SnCoHf2 (100) surface (#11), 16.3 Å slab by DFT (PBEsol) -> work function 4.28 eV
Al2AgAu2Mg (10-10) surface (#164), 11.6 Å slab by N12 (remark: doubtful: it includes the strain energy of another functional's geometry) -> surface energy 1.31 J/m²
SnSr2Sb2 (100) surface (#127), 8.2 Å slab by r2SCAN meta-GGA -> work function 2.66 eV
AlZr3S (#63), neutral aluminum-on-zirconium antisite (Al_Zr) (15-fold site), 30-atom supercell, referenced to the pure elements by HSE06 hybrid DFT (remark: doubtful: it includes the strain energy of another functional's geometry) -> defect formation energy 1.92 eV
Ti4P3 (#220), arsenic on the phosphorus site (As_P), 1-in-12 replacement by r2SCAN meta-GGA -> density of states within about 0.4 eV of the Fermi level 0.670 states/eV per atom
Ti2Lu2O7 (#12), hafnium on the lutetium site (Hf_Lu), 1-in-6 replacement by r2SCAN+D3(BJ) -> net spin moment of the cell 1 μB, largest spin moment on one atom 0.296 μB
A15 SnNb3 (#223) by r2SCAN+rVV10 -> density of states within about 0.4 eV of the Fermi level 1.116 states/eV per atom
HfBi2FeO6 (#14) by PBEsol+DMFT -> largest lasting moment of a d shell in the paramagnet 3.862 μB, largest instantaneous moment of a d shell 3.882 μB
VSiO3 (001) surface (#15), 9.9 Å slab by HSE06 hybrid DFT (remark: not the ground state) -> electron affinity 4.19 eV
HgBeS2 (#122) by DFT (PBEsol) -> hole mass (harmonic mean over directions) 0.478 m_e, shear modulus (Hill average) 34.14 GPa, Young's modulus (Hill average) 89.23 GPa, elastic constant C11 112.9 GPa, elastic constant C12 65.30 GPa
VTi4ZrN6 (#1) by HSE06 hybrid DFT -> density of states within about 0.4 eV of the Fermi level 0.309 states/eV per atom
Ru3Ni3Co2Ge2Si6 (#1) by MACE-MPA-0 (machine-learned potential) -> volume 12.3 Å³ per atom
Bi4Sb2Se3Te6 (P3m1) by r2SCAN+D3(BJ) -> lattice constant a 4.268 Å, lattice constant c 30.66 Å
ZnAgMn (#129), neutral manganese-on-zinc antisite (Mn_Zn), 24 atoms per supercell by HISS -> density of states within about 0.4 eV of the Fermi level 0.272 states/eV per atom, spin polarisation near the Fermi level -19.54 %, largest spin moment on one atom 4.284 μB
ordered W0.75Mo0.25Se2 (#187), antimony on the selenium site (Sb_Se) (site 4 of 4), 1-in-24 replacement by MACE-MPA-0+D3(BJ) (machine-learned potential) -> substitution energy 1.70 eV
Ni3PdTi8 (#123) by DFT (PBEsol) -> lattice constant a 2.996 Å, lattice constant c 19.36 Å